TaNbO4 [P21/c]
functional: DFT (r2SCAN)
shortest center-to-vertex distance in the O coordination polyhedron: 2.000 Å
maximum first-shell bond length around oxygen: 2.100 Å

Na3RbF4 [Imma], Imma order with 50% unlike pairs
functional: SevenNet-0 (machine-learned potential)
average volume per atom: 16.5 Å3/atom

CuAgCr2Ti2S8 [Imm2], +3% uniaxial strain along [100]
functional: DFT (r2SCAN)
remark: doubtful: the gap is so narrow that the bands may be crossed or inverted
calculated E_gap: 0.07 eV

Sc2AlGaSb4 (scandium aluminum gallium antimonide) [P4/mmm]
functional: hybrid DFT (HSE06)
calculated E_gap: 0.00 eV

Ta2NbW2C5 (tantalum niobium tungsten carbide) [C2/m], +0.75% uniaxial strain along [001]
functional: PET-OMAD-S (machine-learned potential)
energy relative to the unstrained structure: 0.414 meV/atom
uniaxial stress (tension positive): 1.765 GPa

chromium niobate (CrNbO4) [I-4m2], +2% biaxial strain in the (001) plane
functional: DFT-LDA
density of states within about 0.2 eV of the Fermi energy: 0.105 states/eV per atom
spin polarization ratio near the Fermi energy: 65.83 %
maximum local spin moment: 2.707 Bohr magnetons

TaNb2CN2 [Cm]
functional: DFT (PBE)
formation energy from the elements: -0.88 eV per atom

LuVS4 (lutetium vanadium sulfide) [I41/amd], -1% uniaxial strain along [110]
functional: DFT (PBEsol)
calculated E_gap: 0.51 eV

MoVP2I2 [P-6m2], at 0.5 GPa
functional: HSEsol
maximum local spin moment: 1.731 Bohr magnetons

MnFePtNi [Pmm2], -1% biaxial strain in the (001) plane
functional: MACE-MPA-0 (machine-learned potential)
average volume per atom: 13.0 Å3/atom

Ni3In2 [R-3m]
functional: DFT (PBE)
average volume per atom: 15.6 Å3/atom

BaSrNiO3 (barium strontium nickel oxide) [Imm2]
functional: CHGNet 0.3.0 (machine-learned potential)
average volume per atom: 16.4 Å3/atom